* MoS2Se2W in P-6m2, (10-13) surface plane: r2SCAN+rVV10 (remark: may be polar) surface formation energy 1.20 J/m²
* Cu2Mg9Te24Zn14 in Pm: r²SCAN electronic part of the relative permittivity at the r²SCAN level 7.02
* Ga2Rb2Se3 in C2/m, (10-1) surface plane: r2SCAN+rVV10 surface formation energy 0.34 J/m²
* MgSeO3 in Pnma: r²SCAN magnetic moment per atom 0.00 μ_B/atom
* NbTc4Ti3 in I4/mmm, (105) surface plane: r²SCAN work function Φ 3.85 eV
* GaSbSe2Zr2 in P-4m2, (001) surface plane: r²SCAN surface formation energy 0.44 J/m²
* NiRhTa6 in Pm-3: r²SCAN calculated energy gap 0.00 eV
* HfS5Y2 in Pnma: HSE calculated energy gap 2.05 eV
* HfPd7 in Fm-3m, (100) surface plane: r²SCAN surface formation energy 1.80 J/m²
* Be2GeP4Si in I-42m: HSE06 with spin-orbit coupling calculated energy gap 1.23 eV
* Rh2SnSb2 in P63/mmc: r2SCAN+rVV10 formation enthalpy -0.39 eV per atom
* CaCo2O4 in P2/m, (111) surface, no spin: r2SCAN+rVV10 VBM depth below vacuum 3.83 eV